ceria (CeO2), (111)-oriented surface, 6.2 Å film by MACE-MPA-0 (machine-learned potential) => surface energy γ 0.56 J m⁻²; vs expt.: CeO2 (Fm-3m): mean surface energy 1.16 J/m² (surface enthalpy, anhydrous surface, averaged over facets, calorimetry on nanoparticles)
BaTiF6 in R-3m, (11-20) surface, 7.4 Å film by PBEsol => surface energy γ 0.16 J m⁻²
V3Au2 in I4/mmm, (110)-oriented surface, 6.5 Å film by TM (remark: doubtful: it includes the strain energy of another functional's geometry) => surface energy γ 2.20 J m⁻²
Sc4AgIn2Ga in R-3m, (10-10)-oriented surface, 7.0 Å film by PBEsol => surface energy γ 1.34 J m⁻²
SrLaAu3 in Cmcm, (001)-oriented surface, 6.9 Å film by HSE06 (remark: doubtful: it includes the strain energy of another functional's geometry) => surface energy γ 0.82 J m⁻²
UN2 in Fm-3m, (111) surface, 15.1 Å film by r2SCAN => surface energy γ 1.20 J m⁻²
ZrS2 in P2_1/m, (100)-oriented surface, 19.2 Å film by optB88-vdW (remark: doubtful: it includes the strain energy of another functional's geometry) => surface energy γ 0.45 J m⁻²
CrRh3 in P-6m2, (11-20)-oriented surface, 4.0 Å film by r2SCAN => surface energy γ 2.68 J m⁻²
TiCoAl4 in Amm2, (010)-oriented surface, 9.8 Å film by EAM (force field) => surface energy γ 1.15 J m⁻²
ordered W0.5Mo0.5AlN2 in P3m1, (11-20)-oriented surface, 7.5 Å film by HISS (remark: doubtful: it includes the strain energy of another functional's geometry) => surface energy γ 1.60 J m⁻²
ZnInNO in Pca2_1, (100)-oriented surface, 14.7 Å film by r2SCAN+D3(BJ)-ATM => surface energy γ 1.39 J m⁻²
ordered PbS0.2Se0.6Te0.2 in I4mm, (100)-oriented surface, 8.7 Å film by BLYP (remark: doubtful: it includes the strain energy of another functional's geometry) => surface energy γ 0.07 J m⁻²